First-principles data

We ran r²SCAN+rVV10 shifted to the HSE06 gap on PuI₃ (space group Cmcm, no. 63) and found that its index of refraction along a at a wavelength of 589 nm is 2.74, its refractive index at 589 nm for light polarized along b is 2.37 and its refractive index along the c axis at 589 nm is 2.70.

When CdYKTe₃ (space group Cmcm, no. 63) is calculated with r²SCAN+rVV10, the formation energy per atom is -1.3 eV/atom.

We ran r2SCAN meta-GGA on Al₂Th₂C₃ (space group Pnnm, no. 58) and found that its rigidity modulus is 111 GPa, its modulus of elasticity is 268 GPa, its Poisson ratio is 0.20, its density is 8.32 g/cm³, its bulk modulus under hydrostatic loading is 149 GPa and its elastic anisotropy (universal index) is 0.02.

When YSiB (space group P-6m2) is calculated with r2SCAN meta-GGA, the ε2 at 0.5 eV excluding the intraband (Drude) term is 7.5, the ε2 at 0.75 eV excluding the intraband (Drude) term is 40, the ε2 at 1 eV excluding the intraband (Drude) term is 33, the ε2 at 1.25 eV excluding the intraband (Drude) term is 28, the ε2 at 1.5 eV excluding the intraband (Drude) term is 25 and the ε2 at 2 eV excluding the intraband (Drude) term is 21.

When AlPdZr (space group P6̄2m, no. 189) is calculated with r2SCAN meta-GGA, the ε1 at 633 nm is 1.2 and the imaginary relative permittivity (2nk) at 633 nm is 29.

When PuZnCd₂O₆ (space group R3, no. 146) is calculated with r2SCAN meta-GGA, the rigidity modulus is 38.5 GPa, the modulus of elasticity is 106 GPa, the Poisson ratio is 0.37, the density is 8.26 g/cm³, the bulk modulus under hydrostatic loading is 133 GPa and the elastic anisotropy (universal index) is 0.27.

When Ag2CuInF6 (space group P21/c) is calculated with r2SCAN meta-GGA, the In-site Vzz is 3.30 ×10²¹ V/m², the In quadrupolar asymmetry parameter ηQ is 0.21, the magnitude of CQ(In) is 61.6 MHz and the highest-frequency In NQR line is 10.2 MHz.

We ran r2SCAN meta-GGA on Pa₂CoS₆ (space group P2₁/c, no. 14) and found that its Co-site Vzz is 2.63 ×10²¹ V/m², its Co quadrupolar asymmetry parameter ηQ is 0.15, its magnitude of CQ(Co) is 26.8 MHz and its highest-frequency Co NQR line is 5.72 MHz.

When C3H10N10O2 (space group P-1) is calculated with r²SCAN+rVV10, the average QTAIM atomic volume of C is 6.3 Å^3, the average QTAIM atomic volume of H is 3.7 Å^3, the average QTAIM atomic volume of O is 15.5 Å^3 and the average QTAIM atomic volume of N is 12.5 Å^3.

We ran r²SCAN shifted to the HSE06 gap on Bi₃KO₄Cl₂ (space group Amm2, no. 38) and found that its direct absorption onset at α = 1 μm⁻¹ is 3.82 eV, its calculated absorption threshold measured from the band-gap energy is 0.27 eV, its direct absorption onset at α = 10 μm⁻¹ is 4.67 eV, its absorption coefficient at 589 nm from direct transitions is 0.00 per μm and its ideal solar cell efficiency η (thickness L = 0.5 μm, direct absorption) is 0.2 %.

When PdRhNb₆ (space group Pm3̄, no. 200) is calculated with r2SCAN meta-GGA, the average QTAIM atomic volume of Nb is 15.9 Å^3, the average QTAIM atomic volume of Rh is 21.4 Å^3 and the average QTAIM atomic volume of Pd is 20.6 Å^3.

We ran r2SCAN meta-GGA on Ag6Zn5Ga (space group Cmmm) and found that its bulk modulus is 105 GPa.

We ran r2SCAN meta-GGA on PtCoMnTi (space group F4̄3m, no. 216) and found that its Pt 5d orbital occupancy per atom is 8.9 and its normalized first moment of the occupied Pt 5d projected density of states about EF is -4.56 eV.

We ran r2SCAN meta-GGA on V₂BaSiO₈ (space group C2/m, no. 12) and found that its convex hull distance ΔE_hull is 35 meV per atom, its cohesive energy is 6.08 eV/atom and its density is 3.88 g/cm³.

When TaMn2Ni9 (space group P4/mmm) is calculated with r2SCAN meta-GGA, the unscreened intraband plasma energy is 3.47 eV, the smallest eigenvalue of the unscreened plasma frequency tensor is 2.57 eV, the solar absorptance of an opaque sample is 38 %, the luminous transmittance of a 10 nm thick film is 13 %, the hyperbolic bandwidth is 0.00 eV and the ⟨ε2^inter⟩ (800–2500 nm) is 48.

When Sn₄CuNi (space group P4/mmm, no. 123) is calculated with r2SCAN meta-GGA, the ε1 at 633 nm is -19 and the imaginary relative permittivity (2nk) at 633 nm is 27.

When RaNa₂Si₂O₆ (space group P2₁, no. 4) is calculated with r2SCAN meta-GGA, the Ra-site Vzz is 21.2 ×10²¹ V/m² and the Ra quadrupolar asymmetry parameter ηQ is 0.38.

When Mo₂Co₂NaO₁₀H₃ (space group C2/m, no. 12) is calculated with r²SCAN+U, the largest local spin moment inside an integration sphere is 2.62 Bohr magnetons and the E(best non-AM order) − E(best AM order) is -0.9 meV per magnetic atom.

We ran r²SCAN+U+rVV10 on PbFe(TeO3)2 (space group C2/c) and found that its opposite-spin valence band edge below the VBM is 0.58 eV and its opposite-spin conduction band edge above the CBM is 0.05 eV.

We ran r²SCAN + spin-orbit coupling on C3H6N8Na2O4 (space group P-1) and found that its valence-band spin splitting is 0.00 meV, its linear-in-k valence-band spin-splitting parameter is 0.00 eV Å, its spin-splitting energy ΔE (CB) is 0.00 meV and its linear spin-splitting coefficient of the conduction band is 0.00 eV Å.

When WTa₂Si₆ (space group C222, no. 21) is calculated with r2SCAN meta-GGA, the Ta-site Vzz is -9.05 ×10²¹ V/m², the Ta quadrupolar asymmetry parameter ηQ is 0.30, the magnitude of CQ(Ta) is 694 MHz, the highest-frequency Ta NQR line is 147 MHz, the W-site Vzz is 7.27 ×10²¹ V/m² and the W quadrupolar asymmetry parameter ηQ is 0.86.

When ordered Zr₀.₅Ti₀.₅Nb₇ (space group Cmmm, no. 65) is calculated with r2SCAN meta-GGA, the hyperbolic bandwidth is 0.00 eV and the ⟨ε2^inter⟩ (800–2500 nm) is 39.

When VTiTlF₆ (space group C2/c, no. 15) is calculated with HSE06 hybrid DFT, the calculated lowest direct bandgap is 2.81 eV and the calculated band gap in the presence of spin-orbit coupling is 2.79 eV.

We ran r2SCAN meta-GGA on Al₃NaRb₂F₁₂ (space group P2₁/m, no. 11) and found that its mean Bader effective charge QB of Rb is 0.93 e, its mean Bader effective charge QB of Na is 0.91 e, its mean Bader effective charge QB of Al is 2.64 e and its mean Bader effective charge QB of F is -0.89 e.

We ran r2SCAN meta-GGA on ScLi₅Cl₈ (space group Cmmm, no. 65) and found that its DOS effective mass md* of the conduction band is 8.1 m₀, its electron effective density of states (Nc) at room temperature is 5.7e+20 per cm³, its ΔE to next CB is 0.01 eV, its mh is 3.4 m₀, its density of states effective mass of holes is 7.5 m₀ and its valence-band effective DOS at room temperature is 5.1e+20 per cm³.

We ran HSE06 hybrid DFT on Cs₂PtSe₂O₆ (space group C2/m, no. 12) and found that its calculated bandgap energy is 3.4 eV.

When MnAgHF₆ (space group P1, no. 1) is calculated with r²SCAN + spin-orbit coupling, the m_orb(Ag) for M ∥ [1 −0.51 0.39] is 0.050 Bohr magnetons, the m_orb(Mn) for M ∥ [1 −0.51 0.39] is -0.021 Bohr magnetons, the m_orb(Ag) for M ∥ [0.65 1 0.86] is 0.055 Bohr magnetons and the m_orb(Mn) for M ∥ [0.65 1 0.86] is -0.016 Bohr magnetons.

When IrCuBiO₅ (space group Cc, no. 9) is calculated with r2SCAN meta-GGA, the atomic volume is 13 A^3/atom.

We ran HSE06 hybrid DFT on Cr₂Sr₃O₈ (space group C2, no. 5) and found that its magnitude of the largest Cr magnetic moment within atomic spheres is 0.77 Bohr magnetons.

We ran r²SCAN+U shifted to the HSE06 gap on ULiF₄ (space group C2/c, no. 15) and found that its direct absorption onset at α = 1 μm⁻¹ is 3.15 eV, its calculated absorption threshold measured from the band-gap energy is 0.21 eV, its direct absorption onset at α = 10 μm⁻¹ is 3.91 eV, its absorption coefficient at 589 nm from direct transitions is 0.00 per μm and its ideal solar cell efficiency η (thickness L = 0.5 μm, direct absorption) is 2.7 %.

When PdNi₃Ge₄ (space group Pm, no. 6) is calculated with r2SCAN meta-GGA, the elastic stiffness C11 is 221 GPa, the elastic stiffness C12 is 138 GPa, the elastic stiffness C13 is 105 GPa, the elastic stiffness C22 is 185 GPa, the elastic stiffness C23 is 114 GPa and the elastic stiffness C33 is 195 GPa.

When SnMnNiTe₃ (space group Cmcm, no. 63) is calculated with r²SCAN + spin-orbit coupling, the magnetic anisotropy constant K is 0.73 MJ/m³, the magneto-crystalline anisotropy energy E_MCA is 0.67 meV per magnetic atom, the anisotropy field is 6.2 T, the magnetic hardness parameter κ is 3.22, the theoretical limit of the magnetic energy product (BH)_max is 18 kJ/m³ and the spin magnetization is 0.30 T.